Calculated properties

dissociation of adsorbed CH3N(CH2)CH3 into CH3N(CH2)CH2* and H* on Al-terminated Ni2Al3(10-11); rev-vdW-DF2 (remark: this method missed its lab check); activation barrier relative to the adsorbed reactant 1.38 eV
reaction NiCp(NO)* → Ni(NO)* + (Cp)* on Al/Ni-terminated NiAl(110) precovered with 22.4 Ni per nm², 0.94 nm² of surface per periodic cell; RPBE//rev-vdW-DF2 (remark: the surface itself rearranges; the layer rearranges into a higher form than its reference, and a lower one may exist; an adsorbed state may be short-lived; only an estimate, as no saddle converged); activation barrier relative to the adsorbed reactant 0.69 eV
reaction RhCp(CO)2* → Rh(cyclo[CCHCHCHCH])(CO)2* + H* on Rh(211) precovered with 7.9 O per nm², 1.78 nm² of surface per periodic cell; optB88-vdW//rev-vdW-DF2 (remark: the same calculation in rev-vdW-DF2 missed its lab check on clean surfaces' barriers; the layer rearranges into a higher form than its reference, and a lower one may exist; an adsorbate's ring lies on the surface, and has nearly left its metal); activation barrier relative to the adsorbed reactant 0.76 eV
splitting of surface-bound Si2H6 into 2 surface-bound SiH3 fragments on ruthenium(10-15) with a pre-existing silicon coverage of 5.9 atoms per nm², 1.35 nm² of surface per periodic cell; optB88-vdW//rev-vdW-DF2 (remark: the same calculation in rev-vdW-DF2 missed its lab check on clean surfaces' barriers; an adsorbate has partly split; an adsorbed state may be short-lived; it may split as it lands); activation barrier relative to the adsorbed reactant 0.24 eV
reaction Ir(C2H4)2(Cp)* → Ir(C2H4)(Cp)* + C2H4* on Ir(211) precovered with 1.6 (Cp) per nm², 1.82 nm² of surface per periodic cell; RPBE//rev-vdW-DF2 (remark: an adsorbate's ring lies on the surface, and has nearly left its metal; the reactant is unbound in this method, so this means little); activation barrier relative to the adsorbed reactant 0.56 eV
elementary step Si2Cl6* → 2 SiCl3* on a tetragonal MoSi2(112) slab with Si termination and 4.8 I/nm² preadsorbed, 1.24 nm² of surface per periodic cell; rev-vdW-DF2 (remark: this method missed its lab check on clean surfaces' barriers; the barrier may be too high, as the path starts above the reactants' lowest state; the surface itself rearranges; the layer rearranges into a higher form than its reference, and a lower one may exist); activation barrier relative to the adsorbed reactant 2.62 eV; transition-state energy relative to the gas-phase reactant 2.24 eV
surface reaction CH3C* → CH2C* + H* over θ-CuAl2(101) (Al/Cu termination); optB88-vdW//rev-vdW-DF2 (remark: the same calculation in rev-vdW-DF2 missed its lab check); activation barrier relative to the adsorbed reactant 1.09 eV
the reaction Al(CH3)2Cl* → Al(CH3)Cl* + CH3* on Al-terminated RuAl(100) precovered with 2.5 Me-amd per nm², 1.61 nm² cell, Me-amd: N,N'-dimethylacetamidinate; RPBE//rev-vdW-DF2 (remark: the layer rearranges into a higher form than its reference, and a lower one may exist; the reactant is unbound in this method, so this means little); activation barrier relative to the adsorbed reactant 0.77 eV
the reaction SiF2I* → SiF2* + I* on Si-terminated Mo5Si3(110); rev-vdW-DF2 (remark: this method missed its lab check); activation barrier relative to the adsorbed reactant 0.25 eV
the reaction Co(Me-amd)* → Co* + Me-amd* on Co(0001), Me-amd: N,N'-dimethylacetamidinate; RPBE//rev-vdW-DF2 (remark: the saddle has no imaginary mode on a rigid slab); activation barrier relative to the adsorbed reactant 0.17 eV
reaction Ni(CH2CHCH2)2* → Ni(CH2CHCH2)* + CH2CHCH2* on Ni-terminated δ-Ni2Si(100) (axes b < a < c) precovered with 2.9 N(CH3)2 per nm², 1.05 nm² of surface per periodic cell; optB88-vdW//rev-vdW-DF2 (remark: the same calculation in rev-vdW-DF2 missed its lab check on clean surfaces' barriers; the layer rearranges into a higher form than its reference, and a lower one may exist; an adsorbed state may be short-lived; DFT didn't follow the whole path); activation barrier relative to the adsorbed reactant 0.34 eV
*SiCl2N(C(CH3)(NCH3))(CH3) → *Me-amd + *SiCl2 on CoSi2(110) (Co/Si-term.), Me-amd: N,N'-dimethylacetamidinate; RPBE//rev-vdW-DF2 (remark: the top lies below the separated reactants or products); activation barrier relative to the adsorbed reactant -0.05 eV
elimination of one (CH3)3CN ligand from surface-bound Mo((CH3)3CN)2(N(CH3)2)2, leaving Mo((CH3)3CN)(N(CH3)2)2* and (CH3)3CN* on Mo(110) with a 14.3 Zn/nm² precoverage, 1.75 nm² of surface per periodic cell; rev-vdW-DF2 (remark: this method missed its lab check on clean surfaces' barriers); activation barrier relative to the adsorbed reactant 2.11 eV; transition-state energy relative to the gas-phase reactant 0.93 eV
the reaction WO(C2H5)F3* → WO(C2H4)F3* + H* on W(110); rev-vdW-DF2 (remark: this method missed its lab check); activation barrier relative to the adsorbed reactant 0.76 eV
the reaction Al(CH3)2ClI* → Al(CH3)2I* + Cl* on Al/Cu-terminated η2-CuAl(001) (axes b < c < a); r²SCAN+rVV10//rev-vdW-DF2 (remark: the same calculation in rev-vdW-DF2 missed its lab check); activation barrier relative to the adsorbed reactant 0.67 eV
reaction cyclo[CH2CH2CH2CHCHCH]* → chd* + H* on Si/Ti-terminated Ti5Si3(0001), chd: 1,3-cyclohexadiene; rev-vdW-DF2 (remark: this method missed its lab check; the program warned about an electronic state); activation barrier relative to the adsorbed reactant 0.57 eV
dissociation of adsorbed CH2CHCHCH into adsorbed CHCHCHCH and H on the Hf/N-terminated HfN(100) surface; rev-vdW-DF2 (remark: this method missed its lab check); activation barrier relative to the adsorbed reactant 1.03 eV
TaI5* dissociation to TaI4* + I* over Al-precovered, Al-terminated Al3Ta(110) (17.2 adatoms/nm²), 1.4 nm² of surface per periodic cell; RPBE//rev-vdW-DF2 (remark: the surface itself rearranges); activation barrier relative to the adsorbed reactant 0.12 eV
the reaction NiCp2* → Ni(Cp)* + (Cp)* on Ni/Si-terminated NiSi(111) precovered with 5.2 CH3 per nm², 1.54 nm² cell; r²SCAN+rVV10//rev-vdW-DF2 (remark: the same calculation in rev-vdW-DF2 missed its lab check on clean surfaces' barriers; a lower path, on which other bonds change too, may exist; DFT didn't follow the whole path; the saddle is mainly another motion than the bond's breaking); activation barrier relative to the adsorbed reactant 1.77 eV; transition-state energy relative to the gas-phase reactant 1.40 eV
reaction ZrCp2Cl2* → ZrCp2Cl* + Cl* on Al-terminated D023-ZrAl3(110); rev-vdW-DF2 (remark: this method missed its lab check; the barrier may be too low, as DFT didn't follow the whole path); activation barrier relative to the adsorbed reactant 0.39 eV; transition-state energy relative to the gas-phase reactant -0.59 eV